Compound	Space group	Case	lab value	Functional	Remark	Result
SrYV3O7	Cmm2	-	-	r²SCAN	-	largest local magnetic moment (spin contribution) 1.780 Bohr magnetons
CdZn2Al2O6	R3m	-	-	MACE-MPA-0+D3(BJ) (machine-learned potential)	-	bulk modulus K 158 GPa
Pd2Ag3	P4/mmm	-	-	EAM (force field)	-	lowest q = 0 optical phonon frequency ν_opt (minus sign if imaginary) 50.79 cm^-1
WMo2	P-3m1	+0.5% biaxial strain in the (0001) plane	-	SCAN	-	mean atomic volume 15.6 Å³/atom
Sr2HfSnS6	P-3m1	-	-	GGA-PBEsol	-	me* 0.38 m_0
CdPTe3	C2/m	under biaxial strain of -1.5% in the (001) plane	-	PBE+D3(BJ)	-	strain energy 3.453 meV atom⁻¹; mean in-plane stress σ∥ (positive = tensile) -1.186 GPa
In3GaN3As	Pm	uniaxial [100] strain of -3.6%	-	GFN1-xTB (tight binding)	-	strain energy 7.117 meV atom⁻¹; uniaxial normal stress (compression negative) -3.527 GPa
Zr3N2O3	Cmc21	under biaxial strain of -2.25% in the (001) plane, other dimensions fixed	-	AM05	-	mh* (harmonic average over directions) 1.727 m_0
MgZnO2	P3m1	-	-	DFT-LDA	doubtful: it includes the strain energy of another functional's geometry	formation enthalpy -2.18 eV per atom
TiMn2	P63/mmc	under biaxial strain of +2.4% in the (0001) plane	-	GGA-PBEsol	-	DOS within ~0.4 eV of EF 1.365 states/eV per atom; spin polarisation near the Fermi level 11.83 %; largest local magnetic moment (spin contribution) 0.454 Bohr magnetons
ZrSiO4	Cmmm	on the lattice of GeSiO4	unstrained ZrSiO4 (body-centred tetragonal, I41/amd): band gap = 6.5 eV (approximate experimental value)	r²SCAN	-	computed VBM–CBM gap 1.98 eV
GaInAs2	P-4m2	cell parameters taken from GaInP2	unstrained Ga0.5In0.5As (alloy, F-43m): band gap = 0.75 eV	PBE0	-	computed lowest direct band-gap energy E_dir 2.125 eV
NbSiC2	P3m1	-	-	GGA-PBEsol	-	DOS within ~0.2 eV of EF 0.238 states/eV per atom
SrCaCr2F10	I4/mmm	-	-	PBE+U	-	a 7.902 Å; c lattice constant 10.96 Å
rhombohedral Bi	R-3m	-0.75% biaxial strain in the (0001) plane	-	GGA-PBEsol	-	strain energy 1.058 meV atom⁻¹; mean in-plane stress σ∥ (positive = tensile) -0.569 GPa
SrNbSbS6	P312	-	-	MACE-MPA-0 (machine-learned potential)	without LO-TO splitting	highest phonon wavenumber at q = 0 (without LO–TO splitting) 322 cm^-1
Zr3SiO8	P2/m	-	-	GGA-PBEsol	-	a 4.673 Å; unit-cell parameter b 3.141 Å; c lattice constant 9.423 Å; density 5.161 g/cc; average nearest-neighbor distance 1.956 Å; lattice parameter β (conventional cell) 91.49 °
PbCdSSe	R3m	at 1 GPa	-	revPBE+D3(BJ)	-	mean atomic volume 23.5 Å³/atom
AgCu2Ge	Pm	cell parameters taken from AgCu2Sn	-	PBE+D3(BJ)	-	DOS within ~0.2 eV of EF 0.304 states/eV per atom
GeSi2	C2/m	uniaxial [100] strain of -1.5%	-	DFT-LDA	-	mean atomic volume 20.0 Å³/atom
NiCu2Al	F-43m	pressure: 1.5 GPa	-	GGA-PBEsol	without LO-TO splitting	highest phonon wavenumber at q = 0 (without LO–TO splitting) 320 cm^-1
Hf2ZrTaO8	Pmm2	-	-	GGA-PBE	doubtful	DOS within ~0.4 eV of EF 0.295 states/eV per atom
Nb2S5	Pbam	-	-	rSCAN	doubtful	mh* (harmonic average over directions) 0.596 m_0
Al2SnO5	Pnma	-	-	rigid-ion Morse (force field)	-	shear modulus (VRH average) 68.04 GPa; Young's modulus (Voigt–Reuss–Hill average) 176.2 GPa; Hill-averaged Poisson ratio 0.295; speed of sound (longitudinal, polycrystalline) 7.119 km/s; speed of sound (shear waves, polycrystal) 3.838 km/s; Debye characteristic temperature from elastic data 567.5 K